Simulation summary

A neutral Cu vacancy (9-fold site) in cuprostibite (dicopper antimonide) (24-atom cell) was studied in DFT-PBE, where its average displacement of first-nearest-neighbor atoms away from the defect site equals -0.032 Å and its maximum host-atom displacement equals 0.079 Å.
Within DFT-PBEsol, a substitutional In impurity at the Al site in tetragonal AlBN2 (space group No. 115) (1 in 8) is found to have a substitution energy of 4.5 eV.